{"formula": "uncovered monoclinic ZrO2(-111)", "case": "reaction HfCl3* → HfCl2* + Cl* (further dissociation; following HfCl4 → HfCl3* + Cl*; the grafted Hf is bonded to two O of the surface), in-plane supercell area 1.33 nm²", "xc": "transition-state theory on HSE06-D3(BJ)//r2SCAN+rVV10", "remark": "not checked against measurements", "log10(k/s⁻¹) at 100 °C": 2.3, "log10(k/s⁻¹) at 200 °C": 4.5, "log10(k/s⁻¹) at 300 °C": 5.9, "log10(k/s⁻¹) at 400 °C": 6.9}
{"formula": "Al3Ta", "sg": "I4/mmm", "case": "(213) surface, outer planes as cut: Al/Ta/Al/Al at depths of 0.0/0.4/0.7/1.1 Å, axes: 3.8 × 3.8 × 8.6 Å", "xc": "RPBE//rev-vdW-DF2", "remark": "not checked against measurements", "γ_surf (at mid-range chemical potentials) [J/m²]": 1.9}
{"formula": "low-density non-crystalline InGaZnO4 (mass density 5.53 g/cm³)", "case": "Ga atom (bonded to 4 O at 1.84 to 1.87 Å) (the lower in coupling of 2 such), melt-quench model no. 4, without defects", "xc": "r2SCAN with semicore states", "remark": "such values missed their lab check; a learned potential made the glass", "⁷¹Ga quadrupole coupling constant (C_Q) [MHz]": -13.0}
{"formula": "CH3C(C)CHC(CH2)CH2/Ru(10-15) adsorption system", "xc": "RPBE//rev-vdW-DF2", "remark": "the same calculation in rev-vdW-DF2 missed its lab check", "formation energy relative to CH4(g) and H2(g) [eV]": 7.20}
{"formula": "surface reaction SiCl2F2* → SiCl2F* + F* on the Si-terminated PtSi(011) surface (axes b < a < c)", "xc": "harmonic transition-state theory on r2SCAN+rVV10//rev-vdW-DF2", "remark": "the same calculation in rev-vdW-DF2 missed its lab check on barriers", "log10 k_fwd (s⁻¹) at 200 °C": 3.7, "log10 k_fwd (s⁻¹) at 300 °C": 5.2, "log10 k_fwd (s⁻¹) at 400 °C": 6.3, "log10 of the reverse rate constant in s⁻¹ at 300 °C, per site at unit coverages": -6.8, "log10 of the fraction of gas-phase collisions with the surface that lead to reaction at 300 °C": -7.9}
{"formula": "CaGe", "sg": "Cmcm", "case": "geometry optimized at the r²SCAN level, axis convention c < a < b", "xc": "PBEsol + Boltzmann transport with a constant relaxation time", "remark": "the same calculation in r2SCAN missed its lab check on Hall coefficients for a constant mean free path; the mean Hall coefficient's sign depends on the scattering that is assumed; so anisotropic that a polycrystal's value can lie far from the mean", "ordinary Hall effect (OHE) coefficient in a weak a-axis magnetic field at 295 K (negative for electrons) [×10⁻¹⁰ m³/C]": -4.72, "ordinary Hall coefficient R0 at 295 K in a weak field parallel to b (negative for electron-like carriers) [×10⁻¹⁰ m³/C]": 8.57, "low-field ordinary Hall coefficient RH at 295 K for B ∥ c [×10⁻¹⁰ m³/C]": 3.43, "orientation-averaged normal Hall coefficient at 295 K (low field, negative for n-type conduction) [×10⁻¹⁰ m³/C]": 2.43}
{"formula": "amorphous multicomponent oxide with In, Ga and Zn cations in a mole ratio of 3:1:1", "case": "O atom (bonded to 3 In; 3.43 Å from the defect) at interstitial H (charge -1; as a hydroxyl; nearest metals In at 2.5 Å, In at 2.6 Å, In at 2.7 Å, Zn at 2.8 Å and In at 2.8 Å)", "xc": "LAK on r2SCAN geometries", "remark": "such values missed their lab check; a learned potential made the glass; metals trap two of the electrons, and in HSE06 such forms are almost never as stable as charge +1; includes a lasting rearrangement of the glass", "¹⁷O NMR quadrupolar coupling parameter C_Q [MHz]": 4.55}
{"formula": "intermediate in the aqueous cleavage of the Si-N bond of Si(OH)3-NHSiH3 (a cluster model of silicon nitride) by HCl", "case": "3 further explicit waters, etchant at 1 mol/L, its parts already together, associative path; at this point: adduct", "xc": "B3LYP-D4/C-PCM", "Si–N_LG distance (LG: leaving group) [Å]": 1.902, "interatomic distance between Si and Cl in the new bond [Å]": 2.405, "∠(new bond, bond to LG) [degrees]": 180}
{"formula": "hydroxylated α-cristobalite SiO2(101) (single silanols, 4.9 OH/nm²)", "case": "C atom (in CH4Cl2HfN; bonded to 3 H and N) of the adsorbed product of the step O-HfCl3* + MeNH2 → O-HfCl2(NHMe)* + HCl (earlier: HfCl4 binds at O-H and loses Cl as HCl), areal coverage of 0.61 per square nanometer", "xc": "PBEsol ΔSCF on r2SCAN+rVV10 geometries", "remark": "not checked against measurements; the product may have lower forms", "core-level C 1s binding-energy shift (relative to C bonded to 3 H and N in gaseous MeNH2) [eV]": -0.57}
{"formula": "Te-alloyed polar Pca2₁ ZrO2 with Te on 12.5% of cation sites", "case": "zero stress, single Zr28Te4O64 SQS, lowest-energy unconstrained switching path found, 32 f.u. reversed", "xc": "HSE06 on r2SCAN+rVV10 geometries", "computed bandgap energy (at the transition state) [eV]": 4.0}
{"formula": "aqueous conversion of [Sb(C2H6O7P2)(OH)(H2O)] (seesaw, singlet, ligand bound by 2 phosphoryl O, protonated at alcohol O and phosphoryl O ×2) to [Sb(C2H6O7P2)(OH)(H2O)2] (square pyramidal, singlet, ligand bound by 2 phosphoryl O, protonated at alcohol O and phosphoryl O ×2)", "case": "balanced by liquid water; ligand, in any protonation state: 1-hydroxyethane-1,1-diphosphonate", "xc": "PBE0-D3(BJ)/SMD//B3LYP-D4 with no outer waters", "remark": "not checked against measurements", "ΔG⦵ at 25 °C [kJ/mol]": 2.6}
{"formula": "OH-terminated amorphous Al2O3 (7.2 OH nm⁻²)", "case": "F atom (bonded to Al of the surface; accepting an H bond from O) of reacted F2 (split into 2 × F (on Al)), areal coverage of 0.90 per square nanometer", "xc": "r2SCAN ΔSCF on r2SCAN+rVV10 geometries", "remark": "not checked against measurements; one small patch, and a learned potential made the glass; the surface is metastable, as it has a lower form; other products may be lower", "BE(F 1s) − BE(F 1s, F bonded to F in F2 gas) [eV]": -5.52, "F 1s BE shift due to initial-state effects (reference: F attached to one F in an isolated F2 molecule) [eV]": -3.85, "core-hole screening component of the F 1s XPS shift relative to F-bonded F in gaseous F2 [eV]": -1.67}
{"formula": "Cu(110) slab with a single As-for-Cu substitution at 2.5 Å depth", "xc": "rev-vdW-DF2", "remark": "this method missed its lab check on pure metals", "As-on-Cu defect formation energy E_f (chemical potentials: gas-phase AsH3 − 3/2 H2 for As, elemental solid for Cu) [eV]": -0.46, "segregation energy relative to the equivalent site 3.7 Å below the surface (negative if this site is favored) [eV]": 0.04}
{"formula": "thermal ALD of TiSi2 on Si-terminated C49-TiSi2(021) (axes a < c < b) from Ti(N(CH3)2)4, then SiH2Cl2", "case": "doses: 10 Pa for 2 s then 100 Pa for 10 s, with 5 s purges", "xc": "a mean-field microkinetic model on optB88-vdW//rev-vdW-DF2 (worse than guessing on published processes)", "remark": "this model missed its lab check; the model has no sink for the precursor's carbon, so any that stays limits growth; no growth of TiSi2, with solid C favoured; that may be false, as this functional puts deposition too far uphill", "net Si deposition per ALD cycle at 100 °C [atoms/nm²]": 0.00, "net Ti deposition per ALD cycle at 100 °C [atoms/nm²]": 0.00}
{"formula": "perovskite-type SrTiO3/SrHfO3 superlattice with (001) interfaces", "case": "1 and 1 cation planes in turn, stress-free, space group Pc, pseudocubic axes a ≤ b", "xc": "DFT-PBEsol", "remark": "not checked against measurements; its symmetry isn't settled; omits the quantum motion that keeps real SrTiO3 non-polar", "average Ti polar off-centering along a [Å]": 0.112, "mean polar displacement Δ_Ti along b [Å]": 0.112, "mean Ti polar displacement along the c axis [Å]": 0.011}
{"formula": "LaIr2", "sg": "Fd-3m", "case": "r2SCAN structure", "xc": "r2SCAN+SOC + Boltzmann transport with a constant mean free path", "remark": "the same calculation in r2SCAN missed its lab check", "ordinary Hall coefficient for ωcτ ≪ 1 at 295 K (RH < 0 for electrons) [×10⁻¹⁰ m³/C]": -3.12}
{"formula": "thermal RuAl ALD on Al-terminated RuAl(100) with the β-diketonate precursor Ru(acac)3 followed in turn by the co-reactants Al(CH3)2Cl and H2", "case": "doses: 10 Pa for 2 s then 100 Pa for 10 s then 100 Pa for 10 s, with 5 s purges, acac: acetylacetonate", "xc": "a mean-field microkinetic model on optB88-vdW//rev-vdW-DF2 (worse than guessing on published processes)", "remark": "this model missed its lab check; the model has no sink for the precursor's carbon, so any that stays limits growth; saturation is unsure, as dense layers rebuild the surface; no growth of RuAl, with solid Al2O3 favoured; that may be false, as this functional puts deposition too far uphill; not yet steady", "net Al deposition per ALD cycle at 200 °C [atoms/nm²]": 0.089, "net Ru deposition per ALD cycle at 200 °C [atoms/nm²]": 0.00, "net Al deposition per ALD cycle at 300 °C [atoms/nm²]": 0.0065, "net Ru deposition per ALD cycle at 300 °C [atoms/nm²]": 0.00}
{"formula": "amorphous HfO2 on amorphous SiO2", "case": "O atom (bonded to 3 Hf at 2.04 to 2.16 Å; 1.8 Å from the defect's centre; 3.4 Å into the amorphous HfO2 from the interface) at an O vacancy (charge +2; 2.7 Å into the amorphous HfO2 from the interface) in a stack", "xc": "DFT-HSE06", "remark": "one small model of the interface; includes a wider rearrangement of the stack", "ground-state intrinsic atomic orbital charge q_IAO of O [e]": -0.77}
{"formula": "amorphous In-Zn mixed oxide with a molar In-to-Zn ratio of 2:1", "case": "O atom (bonded to 2 In and 2 Zn; to 2 In and 1 Zn without the defect; 2.96 Å from the defect) at an O vacancy (charge +2; the missing O was bonded to 1 In and 3 Zn; nearest metals Zn at 2.0 Å, Zn at 2.0 Å, Zn at 2.3 Å, In at 2.7 Å and In at 3.3 Å)", "xc": "LAK on r2SCAN geometries", "remark": "such values missed their lab check; a learned potential made the glass", "¹⁷O NMR quadrupolar coupling parameter C_Q [MHz]": 2.31}
{"formula": "reaction Ta(CH3NCH2)* → Ta* + CH3NCH2* on N-terminated ε-TaN(10-11)", "xc": "optB88-vdW//rev-vdW-DF2", "remark": "this method puts whole depositions too far uphill", "reaction energy with each species adsorbed separately [eV]": 0.29}
{"formula": "ZrCl4 on pristine rutile-type TiO2(110)", "case": "coverage 0.87 per nm², reacted: split into ZrCl3 (on O and Ti) and Cl (on Ti), 1 Zr-Cl bond opened", "xc": "ωB97M-V//r2SCAN+rVV10", "remark": "not checked against measurements; depends on the slab's thickness; other products may be lower", "energy change on reactive adsorption of the gas-phase molecule (negative if exothermic) [eV]": -3.28}
{"formula": "bare Mo(110)", "case": "surface Mo atom (bonded to 10 Mo, and to O of the adsorbate; 0.1 Å above the adsorbate-free surface's top heavy atom; one of 2 alike) beside reacted AlMe2(OiPr) (split into C4H10AlO (on Mo) and CH3 (on Mo)), coverage 0.89 per nm²", "xc": "RPBE ΔSCF on r2SCAN+rVV10 geometries", "remark": "its lab check passed, but had no case like this; other products may be lower", "Mo 3d5/2 BE (vs. EF, one-point calibration to experiment) [eV]": 227.81, "Mo 3d5/2 binding energy shift relative to the substrate peak [eV]": -0.08}
{"formula": "zinc-blende AlAs", "case": "Zr-for-Al substitution, charge state +1, free-carrier scattering neglected, defect concentration 1 × 10²⁰ cm⁻³", "xc": "r2SCAN + T-matrix and Boltzmann transport", "remark": "this method missed its lab check on dopants that give free carriers; the defect's scattering is probably a little low", "average rate of phonon scattering by defects at 0.5 THz from bond-stiffness changes alone [ns⁻¹]": 0.042, "average rate of phonon scattering by defects at 1 THz from bond-stiffness changes alone [ns⁻¹]": 0.78, "average rate of phonon scattering by defects at 1.5 THz from bond-stiffness changes alone [ns⁻¹]": 5.3, "average rate of phonon scattering by defects at 2 THz from bond-stiffness changes alone [ns⁻¹]": 31, "average rate of phonon scattering by defects at 3 THz from bond-stiffness changes alone [ns⁻¹]": 70, "average rate of phonon scattering by defects at 4 THz from bond-stiffness changes alone [ns⁻¹]": 45}
{"formula": "wurtzite GaN", "case": "H interstitial, q = +1", "xc": "DFT-PBEsol", "remark": "rough, as an atom is too loosely held to be harmonic", "bond-stretching force constant k between H and its nearest N neighbor [eV/Å²]": 37.9, "bond-stretching force constant k between H and its nearest Ga neighbor [eV/Å²]": 1.8, "radial force constant kr between H and each of the 2nd to 4th closest neighbouring Ga atoms [eV/Å²]": 1.3}
{"formula": "adsorbed AsH3 on β-Ga2O3(010) after fluorination to 2.9 terminal plus 8.7 bridging F per nm²", "case": "molecularly adsorbed at 0.73 per nm²", "xc": "HSE06-D3//r2SCAN+rVV10", "remark": "not checked against measurements; the surface is metastable, as it has a lower form; a bond of the surface opens", "E_ads (negative for stable adsorption) [eV]": -1.30}
{"formula": "clean Si(001)-2×1", "case": "gain peak (mostly the Si-H stretch of SiH bonded to three Si) in the infrared difference spectrum (after less before, reacting groups only, field normal to the surface, 20 cm-1 line width) of the step PH3(g) → PH2* + H* (at the two atoms of one dimer (bare Si and bare Si)), 2.4 nm² cell", "xc": "r2SCAN+rVV10", "remark": "not checked against measurements; this method's intensities are noisy on Si and Ge, and weak ones by twofold or more; the product may have lower forms", "integrated absorption intensity A gained per cell, as for one IR line of equal height [km/mol]": 12}
{"formula": "gaseous PFCl", "case": "name: chlorofluorophosphorus", "xc": "ωB97M-V//ωB97X-D3(BJ)", "energy of the relaxed cation relative to the cation at the neutral geometry [eV]": -0.24, "energy of the optimised anion relative to the vertically formed anion [eV]": -0.25}
{"formula": "the reaction Mo(N(CH3)2)(NH2)* → Mo(N(CH3)2)(NH)* + H* on Mo/N-terminated β-Mo2N(001)", "xc": "r2SCAN+rVV10//rev-vdW-DF2", "remark": "the same calculation in rev-vdW-DF2 missed its lab check", "activation energy from the adsorbed reactant [eV]": 1.25}
{"formula": "LiF surface with (100) orientation", "case": "ligand transfer F* + Al(CH3)3 → CH3* + AlF(CH3)2, which hands CH3 to a top Li atom (originally bonded to 5 F), 1.18 nm² slab cell", "xc": "r2SCAN+rVV10", "remark": "not checked against measurements; the ligand ends on another atom", "E_rxn, isolated reactants to isolated products [eV]": 1.48}
{"formula": "gas-phase reaction Si(NMe2)3(OiPr) → SiH(NMe2)3 + Me2CO", "xc": "transition-state theory on ωB97M(2)//PBE0-D3(BJ)", "remark": "not checked against measurements", "log10(k∞/s⁻¹) at 200 °C": -19.2, "log10(k∞/s⁻¹) at 300 °C": -13.6, "log10(k∞/s⁻¹) at 400 °C": -9.6}
{"formula": "dissociative electron capture by gaseous NbI3 to give NbI2⁻ and atomic iodine", "xc": "ωB97M-V//ωB97X-D3(BJ)", "remark": "not checked against measurements; includes a large, rough spin-orbit shift", "thermochemical threshold at 0 K [eV]": 0.79}
{"formula": "amorphous multicomponent oxide with In, Ga and Zn cations in a mole ratio of 2:1:2", "case": "O atom (bonded to 3 In and 1 Ga; 2.80 Å from the defect) at interstitial H (charge -1; as a hydroxyl; nearest metals Ga at 2.3 Å, In at 2.4 Å, In at 2.6 Å, Zn at 2.7 Å and In at 2.9 Å)", "xc": "DFT-r2SCAN", "remark": "not checked against measurements; a learned potential made the glass; metals trap two of the electrons, and in HSE06 such forms are almost never as stable as charge +1; without the cell's charged background, about 0.2 eV higher per unit of positive charge; with the core hole its sign may differ", "O 1s BE shift (initial state only) vs. mean O BE of the defect-free film [eV]": -0.17, "initial-state chemical shift of the O 1s XPS binding energy from the same atom's defect-free value [eV]": -0.34}